Calculated properties

the reaction HCOOH* → HCO* + OH* on Rh(211) precovered with 1.7 (Cp) per nm², 1.78 nm² cell / RPBE//rev-vdW-DF2 (remark: the search may have missed a lower arrangement of the layer; the clean surface's cell may differ in width) / coverage-induced shift of the transition-state energy from its clean-surface value, both relative to the gas phase 0.04 eV
Mg:Hf0.75Zr0.25O2 in the antipolar Pbca phase, 6.25 cation% Mg, with compensating V_O on 3.12% of O sites, fully relaxed, single Hf23Zr7Mg2O62 SQS / r²SCAN+rVV10 / mean net Bader charge of Mg 1.77 e / mean net Bader charge of Hf 2.73 e / mean net Bader charge of Zr 2.68 e / mean net Bader charge of O -1.37 e
fluorinated α-Al2O3(0001) with 10.2 F/nm², ligand transfer F* + HI → I* + HF, which hands I to a top Al atom (originally bonded to 2 O and 2 F), cell area 1.37 nm² / ωB97M-V//r²SCAN+rVV10 (remark: r2SCAN+rVV10 missed its lab check on barriers; a lower path may exist; a more strongly bound state lies off this path; the starting site has a lower form) / E_a,overall (largest rise from any state to a later one, incl. desorption) 0.58 eV
gaseous P(CF3), name: (trifluoromethyl)phosphorus / binary-encounter-Bethe (BEB) theory on G0W0 levels//ωB97X-D3(BJ) (remark: not checked against measurements) / total electron-impact ionization cross section at 12 eV 0.180 Å² / total electron-impact ionization cross section at 15 eV 0.748 Å² / total electron-impact ionization cross section at 20 eV 2.03 Å² / total electron-impact ionization cross section at 30 eV 4.54 Å² / total electron-impact ionization cross section at 50 eV 7.02 Å² / total electron-impact ionization cross section at 70 eV 7.90 Å²